[HSE06 on r²SCAN geometries] a-InGaZnO (In:Ga:Zn = 3:2:1), O atom (bonded to 3 In and 1 Zn; 3.78 Å from the defect) at interstitial H (charge +1; as a hydroxyl; nearest metals In at 2.5 Å, Zn at 2.5 Å, Zn at 2.8 Å, In at 2.9 Å and In at 3.0 Å) (remark: such values missed their lab check; a learned potential made the glass): electric quadrupole coupling constant C_Q of the O-17 nucleus = 2.98 MHz
[LAK on r²SCAN geometries] amorphous indium zinc oxide with an atomic In:Zn ratio of 1:2, O atom (bonded to 1 In and 3 Zn; 3.76 Å from the defect) (the higher in coupling of 2 such) at an O vacancy (charge 0; the missing O was bonded to 1 In and 3 Zn; nearest metals Zn at 1.7 Å, In at 2.4 Å, Zn at 2.4 Å, Zn at 2.7 Å and Zn at 3.0 Å) (remark: such values missed their lab check; a learned potential made the glass): electric quadrupole coupling constant C_Q of the O-17 nucleus = 2.73 MHz
[r²SCAN] amorphous indium gallium oxide with an atomic In:Ga ratio of 1:2, O atom (bonded to 1 In and 2 Ga; 3.82 Å from the defect) at interstitial H (charge +1; as a hydroxyl; nearest metals Ga at 2.5 Å, Ga at 2.6 Å, Ga at 2.8 Å, Ga at 2.9 Å and In at 3.1 Å) (remark: such values missed their lab check; a learned potential made the glass; includes a lasting rearrangement of the glass): electric quadrupole coupling constant C_Q of the O-17 nucleus = 6.01 MHz, electric field gradient asymmetry parameter = 0.32
[LAK on r²SCAN geometries] amorphous In-Ga-Zn oxide (In:Ga:Zn = 2:3:1), O atom (bonded to 1 In and 2 Ga; 2.69 Å from the defect) at interstitial H (charge -1; as H on metal; nearest metals Ga at 1.6 Å, In at 1.9 Å, Ga at 2.9 Å, In at 3.3 Å and Ga at 3.4 Å) (remark: such values missed their lab check; a learned potential made the glass; usually not the lowest form at this charge; includes a lasting rearrangement of the glass): electric quadrupole coupling constant C_Q of the O-17 nucleus = 5.14 MHz
[r²SCAN] amorphous indium gallium oxide with an atomic In:Ga ratio of 1:5, O atom (bonded to 3 Ga; 3.46 Å from the defect) at an O vacancy (charge +2; the missing O was bonded to 3 Ga; nearest metals Ga at 1.7 Å, Ga at 2.1 Å, Ga at 2.2 Å, Ga at 2.5 Å and Ga at 3.3 Å) (remark: such values missed their lab check; a learned potential made the glass): electric quadrupole coupling constant C_Q of the O-17 nucleus = 6.19 MHz, electric field gradient asymmetry parameter = 0.28
[r²SCAN] amorphous Ga-Zn oxide (Ga:Zn = 5:1), O atom (bonded to 2 Ga and 1 Zn; 3.21 Å from the defect) at interstitial H (charge -1; as H on metal; nearest metals Ga at 1.7 Å, Ga at 1.8 Å, Ga at 2.8 Å, Ga at 3.0 Å and Ga at 3.6 Å) (remark: such values missed their lab check; a learned potential made the glass; usually not the lowest form at this charge; includes a lasting rearrangement of the glass): electric quadrupole coupling constant C_Q of the O-17 nucleus = 6.25 MHz, electric field gradient asymmetry parameter = 0.57
[r²SCAN] amorphous In-Ga oxide (In:Ga = 2:1), O atom (bonded to 2 In and 1 Ga; 3.30 Å from the defect) at an O vacancy holding one H (charge +1; as H on metal; the missing O was bonded to 2 In and 1 Ga; nearest metals Ga at 1.9 Å, In at 2.1 Å, In at 2.2 Å, In at 3.4 Å and In at 3.6 Å) (remark: such values missed their lab check; a learned potential made the glass): electric quadrupole coupling constant C_Q of the O-17 nucleus = -4.79 MHz, electric field gradient asymmetry parameter = 0.80
[r²SCAN] a-InGaZnO (In:Ga:Zn = 1:4:1), O atom (bonded to 1 In and 3 Ga; 3.99 Å from the defect) at interstitial H (charge -1; as a hydroxyl; nearest metals Zn at 2.4 Å, Ga at 2.5 Å, Zn at 2.6 Å, Ga at 2.6 Å and In at 3.1 Å) (remark: such values missed their lab check; a learned potential made the glass; metals trap two of the electrons, and in HSE06 such forms are almost never as stable as charge +1; includes a lasting rearrangement of the glass): electric quadrupole coupling constant C_Q of the O-17 nucleus = -2.30 MHz, electric field gradient asymmetry parameter = 0.51